Simulation summary

Crystal & Symmetry & System & Functional & Remark & Result \\
\hline
ZrPtS4 & No. 10 & (100) plane strained biaxially by +1.6% & r2SCAN+D3(BJ)-ATM & - & elastic strain energy 4.785 meV atom⁻¹; average in-plane stress (tensile positive) 2.260 GPa \\
CoAgCuPd & P3m1 & +2.4% biaxial strain in the (0001) plane & DFT-PBEsol & doubtful & elastic strain energy 10.28 meV atom⁻¹ \\
HfZr2TiO8 & No. 6 & (100) plane strained biaxially by -1.5% & PET-OMat-S+D3(BJ) (machine-learned potential) & - & elastic strain energy 5.785 meV atom⁻¹; average in-plane stress (tensile positive) -5.617 GPa \\
Nb2CN & C2/m & -1.5% biaxial strain in the (001) plane & PET-OMat-S (machine-learned potential) & - & elastic strain energy 9.394 meV atom⁻¹; average in-plane stress (tensile positive) -9.184 GPa \\
KLaSiS4 & No. 11 & (001) plane strained biaxially by -1.2% & PET-OMat-S (machine-learned potential) & - & elastic strain energy 1.417 meV atom⁻¹; average in-plane stress (tensile positive) -0.716 GPa \\
Cd6ZnS7 & I-4m2 & -3% biaxial strain in the (110) plane, other dimensions held & DFT (LDA) & doubtful & elastic strain energy 22.13 meV atom⁻¹ \\
BaSrZr2O6 & No. 123 & +1.5% biaxial strain in (001), no Poisson relaxation & DFT-PBEsol & - & elastic strain energy 7.695 meV atom⁻¹; average in-plane stress (tensile positive) 5.647 GPa \\
VCoSi & No. 62 & +3% biaxial strain in (001), no Poisson relaxation & PET-OMAD-S (machine-learned potential) & - & elastic strain energy 29.23 meV atom⁻¹; average in-plane stress (tensile positive) 12.49 GPa \\